Simulation summary

amorphous Ga-Zn oxide (Ga:Zn = 1:5), O vacancy holding one H (charge 0; as H on metal; the missing O was bonded to 5 Zn; nearest metals Zn at 2.0 Å, Zn at 2.2 Å, Zn at 2.2 Å, Zn at 2.4 Å and Zn at 2.5 Å) by HSE06 on r2SCAN geometries (remark: not checked against measurements; a learned potential made the glass; it may ionize in a larger cell; this form is never the stable one in HSE06) → square root of the second central moment of the full EPR spectrum due to In, Ga and H hyperfine interactions 2.1 mT, standard deviation σ of the entire In, Ga and H hyperfine pattern in ESR after removing the nucleus with the largest contribution 1.6 mT, spin delocalization (participation ratio, fraction of the ~150-atom cell) 0.054
amorphous InGaZnO4 of low density (4.75 g/cm³), O vacancy holding one H (charge 0; as H on metal; the missing O was bonded to 1 In and 3 Zn; nearest metals Zn at 1.8 Å, Zn at 1.9 Å, In at 2.1 Å, Zn at 2.3 Å and Zn at 3.4 Å) by HSE06 on r2SCAN geometries (remark: not checked against measurements; a learned potential made the glass; this form is never the stable one in HSE06) → square root of the second central moment of the full EPR spectrum due to In, Ga and H hyperfine interactions 10.4 mT, standard deviation σ of the entire In, Ga and H hyperfine pattern in ESR after removing the nucleus with the largest contribution 6.9 mT, spin delocalization (participation ratio, fraction of the ~170-atom cell) 0.040
amorphous GaZnO_x (Ga/Zn = 5/1), O vacancy holding one H (charge 0; as H on metal; the missing O was bonded to 3 Ga; nearest metals Ga at 2.0 Å, Ga at 2.0 Å, Ga at 2.1 Å, Ga at 3.2 Å and Ga at 3.4 Å) by LAK on r2SCAN geometries (remark: not checked against measurements; a learned potential made the glass; it may ionize in a larger cell; this form is never the stable one in HSE06) → square root of the second central moment of the full EPR spectrum due to In, Ga and H hyperfine interactions 177.4 mT, standard deviation σ of the entire In, Ga and H hyperfine pattern in ESR after removing the nucleus with the largest contribution 14.7 mT, spin delocalization (participation ratio, fraction of the ~170-atom cell) 0.023
amorphous In-Ga-Zn oxide (In:Ga:Zn = 1:1:4), O vacancy with one H 2.2 Å away (charge 0; as H on metal; the missing O was bonded to 4 Zn; the metals nearest to the vacant site are Zn at 1.5 Å, Zn at 2.3 Å, Zn at 2.9 Å, Zn at 3.1 Å and Zn at 3.2 Å) by HSE06 on r2SCAN geometries (remark: not checked against measurements; a learned potential made the glass; it may ionize in a larger cell; this form is never the stable one in HSE06) → square root of the second central moment of the full EPR spectrum due to In, Ga and H hyperfine interactions 5.7 mT, standard deviation σ of the entire In, Ga and H hyperfine pattern in ESR after removing the nucleus with the largest contribution 4.8 mT, spin delocalization (participation ratio, fraction of the ~160-atom cell) 0.043